Simulation summary

1. Pd3Cu2Ag3 (Immm): r²SCAN lightness in the CIE L*a*b* color space 81, CIELAB a* (+ red, − green) 1, CIE b* 5, CIE 1976 a,b chroma 5
2. monoclinic barium copper nitride (BaCuN) (C2/c): r²SCAN lightness in the CIE L*a*b* color space 61, CIELAB a* (+ red, − green) 0.00, CIE b* 6, CIE 1976 a,b chroma 6
3. BaNi2Si2 (Cmcm): r²SCAN lightness in the CIE L*a*b* color space 73, CIELAB a* (+ red, − green) 1, CIE b* 5, CIE 1976 a,b chroma 5
4. monoclinic Sc5SiS5 (C2/m): r²SCAN lightness in the CIE L*a*b* color space 61, CIELAB a* (+ red, − green) 1, CIE b* 0.00, CIE 1976 a,b chroma 1
5. YMg2Rh2 (P4/mbm): r²SCAN lightness in the CIE L*a*b* color space 78, CIELAB a* (+ red, − green) 1, CIE b* -2, CIE 1976 a,b chroma 2
6. orthorhombic tin bismuth arsenide (Sn3BiAs4) (Cmmm): r²SCAN+rVV10 lightness in the CIE L*a*b* color space 91, CIELAB a* (+ red, − green) 0.00, CIE b* -2, CIE 1976 a,b chroma 2
7. tetragonal ordered Hf0.5Ti0.5Ag2 (P4/mmm): r²SCAN lightness in the CIE L*a*b* color space 78, CIELAB a* (+ red, − green) -4, CIE b* 8, CIE 1976 a,b chroma 9
8. tetragonal Sr-Ag-Au-Zn compound Sr2AgAu4Zn3 (P-4m2): r²SCAN lightness in the CIE L*a*b* color space 88, CIELAB a* (+ red, − green) -3, CIE b* 1, CIE 1976 a,b chroma 3